First-principles data

sapphire (aluminium oxide), F$_{\mathrm{O}}$–v$_{\mathrm{Al}}$ complex, charge 0, spin 1, about C1 symmetry, nucleus: O with 4 Al at 1.86 to 2.07 Å, 2.28 Å from the atom with the most spin
functional: hybrid DFT (HSE06)
principal ¹⁷O hyperfine value (smallest in size): -4.93 MHz
principal ¹⁷O hyperfine value (middle in size): -5.04 MHz
principal ¹⁷O hyperfine value (largest in size): -41.8 MHz
core-polarization part of the isotropic ¹⁷O hyperfine coupling: 10.0 MHz